At the PBEsol+DMFT level, tetragonal MnRh₂Al₃ [P4/mmm] (same cell size and shape as MnCo₂Al₃) shows a theoretical band gap E_g of 0.00 eV. According to vdW-DF-cx, rhombohedral ZnSi [R3̄m] (same cell size and shape as ZnAl) has a DOS within ~0.2 eV of E_F of 0.389 states/eV per atom. According to SG4, hexagonal La₂Cu₂GeSn [P6̄m2] has an atomic volume of 22.7 Å3/atom. According to PET-OMat-S (machine-learned potential), monoclinic In₃AlNSb₃ [Cm] has an E_f of -0.06 eV per atom. At the PET-MAD-S 1.6 (machine-learned potential) level, rhombohedral K₂CdSnBr₆ [R3] shows a lowest optical phonon frequency at Γ (imaginary shown as negative) of 32.29 cm-1. According to r²SCAN+D4, InGaAl4Te6 [Cm] has an atomic volume of 32.6 Å3/atom. According to DFT-PBEsol, cubic Hf₃ZrN [Pm3̄m] has a bulk modulus B_0 of 156 GPa. At the r²SCAN+D3(BJ) level, trigonal TiHfS₂Se₂ [P3̄m1] (under an applied pressure of 6 GPa) shows a DOS within ~0.2 eV of E_F of 0.143 states/eV per atom. At the DFT (LDA) level, Cu2Al [P-3m1] (remark: doubtful: it includes the strain energy of another functional's geometry) shows an E_f of -0.21 eV per atom. When Cu2Al (γ) is measured, the formation enthalpy is -68.9 kJ/mol. At the DFT-r2SCAN level, TiAg2In [P4mm] shows an atomic volume of 18.2 Å3/atom. According to DFT-HSE06, orthorhombic Mg₃MoP₄ [Pmn2₁] has an E_f of -0.31 eV per atom. At the DFT-HSE06 level, Sc3Ti3W2Zn4 [I4/mmm] (remark: doubtful: the cell and its end members may not have kept one structure) shows a formation energy referenced to the P4/mmm phases of Ti₃WZn₂ and Sc₃WZn₂ of -4.019 meV/atom.